| crystal | space group | case | method | remark | result | measured |
|---|---|---|---|---|---|---|
| hafnium titanium nitride (Hf2Ti5N9) | No. 12 | double counting: following, bands: r2scan, kelvin: 600, wavelength: 5000 | r2SCAN+DMFT at 600 K with no U on the anions | - | paramagnet's gap in DMFT's optics 0.0 eV; reflectance at 5000 nm by DMFT 70 %; absorption coefficient at 5000 nm by DMFT 20.9 per μm; weight of the conductivity under 0.5 eV by DMFT, as a share of the bands' 97 %; solar absorptance of a flat surface by DMFT 68 %; daylight transmittance of a metal's 10 nm film by DMFT 59 % | - |
| TiTaO4 | Cmm2 | double counting: fixed, bands: r2scan, kelvin: 600, wavelength: 5000 | r2SCAN+DMFT at 600 K with no U on the anions and a fixed double counting | - | paramagnet's gap in DMFT's optics 0.0 eV; reflectance at 5000 nm by DMFT 72 %; absorption coefficient at 5000 nm by DMFT 13.4 per μm; weight of the conductivity under 0.5 eV by DMFT, as a share of the bands' 44 %; solar absorptance of a metal's flat surface by DMFT 83 %; daylight transmittance of a metal's 10 nm film by DMFT 85 % | - |
| Fe3GaGeTe3 | No. 164 | double counting: fixed, bands: r2scan, kelvin: 600, wavelength: 5000 | r2SCAN+DMFT at 600 K with no U on the anions and a fixed double counting | - | paramagnet's gap in DMFT's optics 0.0 eV; reflectance at 5000 nm by DMFT 69 %; absorption coefficient at 5000 nm by DMFT 15.2 per μm; weight of the conductivity under 0.5 eV by DMFT, as a share of the bands' 69 %; solar absorptance of a flat surface by DMFT 60 %; daylight transmittance of a metal's 10 nm film by DMFT 42 % | - |
| strontium titanium tantalum oxide (Sr4Ti3TaO12) | No. 229 | double counting: following, bands: r2scan, kelvin: 600, wavelength: 5000 | r2SCAN+DMFT at 600 K with no U on the anions | - | paramagnet's gap in DMFT's optics 0.0 eV; reflectance at 5000 nm by DMFT 92 %; absorption coefficient at 5000 nm by DMFT 23.8 per μm; weight of the conductivity under 0.5 eV by DMFT, as a share of the bands' 89 %; solar absorptance of a flat surface by DMFT 79 %; daylight transmittance of a metal's 10 nm film by DMFT 95 % | - |
| magnesium vanadium nitride (MgV2N3) | No. 193 | double counting: following, bands: r2scan, kelvin: 600, wavelength: 5000 | r2SCAN+DMFT at 600 K with no U on the anions | - | paramagnet's gap in DMFT's optics 0.0 eV; reflectance at 5000 nm by DMFT 67 %; absorption coefficient at 5000 nm by DMFT 11.8 per μm; weight of the conductivity under 0.5 eV by DMFT, as a share of the bands' 166 %; solar absorptance of a flat surface by DMFT 56 %; daylight transmittance of a metal's 10 nm film by DMFT 36 % | - |
| manganese iron arsenide (Mn5FeAs4) | No. 12 | double counting: fixed, bands: r2scan, kelvin: 600, wavelength: 5000 | r2SCAN+DMFT at 600 K with no U on the anions and a fixed double counting | - | paramagnet's gap in DMFT's optics 0.0 eV; reflectance at 5000 nm by DMFT 78 %; absorption coefficient at 5000 nm by DMFT 20.1 per μm; weight of the conductivity under 0.5 eV by DMFT, as a share of the bands' 84 %; solar absorptance of a flat surface by DMFT 45 %; daylight transmittance of a metal's 10 nm film by DMFT 26 % | - |
| dysprosium iron arsenide (Dy2Fe12As7) | No. 174 | double counting: fixed, bands: r2scan, kelvin: 600, wavelength: 5000 | r2SCAN+DMFT at 600 K with no U on the anions and a fixed double counting | 4f levels left out | paramagnet's gap in DMFT's optics 0.0 eV; reflectance at 5000 nm by DMFT 80 %; absorption coefficient at 5000 nm by DMFT 22.4 per μm; weight of the conductivity under 0.5 eV by DMFT, as a share of the bands' 105 %; solar absorptance of a flat surface by DMFT 46 %; daylight transmittance of a metal's 10 nm film by DMFT 31 % | - |
| orthorhombic LaTiO3 | - | u: 7.0, double counting: following, bands: r2scan, kelvin: 600, wavelength: 633 | r2SCAN+DMFT at 600 K with U = 7 eV and no U on the anions | as a metal, which may be false | paramagnet's gap in DMFT's optics 0.0 eV; reflectance at 633 nm by DMFT 13 %; absorption coefficient at 633 nm by DMFT 10.0 per μm; weight of the conductivity under 0.5 eV by DMFT, as a share of the bands' 33 %; solar absorptance of a metal's flat surface by DMFT 83 %; daylight transmittance of a metal's 10 nm film by DMFT 82 % | LaTiO3 (orthorhombic perovskite, Pbnm, Pnma): band gap = 0.2 eV |
| calcium copper nickel nitride (Ca2CuNiN2) | No. 136 | double counting: following, bands: r2scan, kelvin: 600, wavelength: 5000 | r2SCAN+DMFT at 600 K with no U on the anions | - | paramagnet's gap in DMFT's optics 0.0 eV; reflectance at 5000 nm by DMFT 76 %; absorption coefficient at 5000 nm by DMFT 27.2 per μm; weight of the conductivity under 0.5 eV by DMFT, as a share of the bands' 91 %; solar absorptance of a flat surface by DMFT 68 %; daylight transmittance of a metal's 10 nm film by DMFT 60 % | - |
| LaMn | Pm-3m | double counting: following, bands: r2scan, kelvin: 600, wavelength: 5000 | r2SCAN+DMFT at 600 K | - | paramagnet's gap in DMFT's optics 0.0 eV; reflectance at 5000 nm by DMFT 85 %; absorption coefficient at 5000 nm by DMFT 28.3 per μm; weight of the conductivity under 0.5 eV by DMFT, as a share of the bands' 58 %; solar absorptance of a metal's flat surface by DMFT 41 %; daylight transmittance of a metal's 10 nm film by DMFT 31 % | - |
| hafnium iron antimonide (HfFeSb) | No. 216 | double counting: fixed, bands: r2scan, kelvin: 600, wavelength: 5000 | r2SCAN+DMFT at 600 K with no U on the anions and a fixed double counting | - | paramagnet's gap in DMFT's optics 0.0 eV; reflectance at 5000 nm by DMFT 84 %; absorption coefficient at 5000 nm by DMFT 24.0 per μm; weight of the conductivity under 0.5 eV by DMFT, as a share of the bands' 63 %; solar absorptance of a flat surface by DMFT 57 %; daylight transmittance of a metal's 10 nm film by DMFT 22 % | - |
| Zn6Mn5Ge2SiN14 | P1 | double counting: fixed, bands: r2scan, kelvin: 600, wavelength: 5000 | r2SCAN+DMFT at 600 K with no U on the anions and a fixed double counting | - | paramagnet's gap in DMFT's optics 0.0 eV; reflectance at 5000 nm by DMFT 73 %; absorption coefficient at 5000 nm by DMFT 15.9 per μm; weight of the conductivity under 0.5 eV by DMFT, as a share of the bands' 93 %; solar absorptance of a flat surface by DMFT 66 %; daylight transmittance of a metal's 10 nm film by DMFT 54 % | - |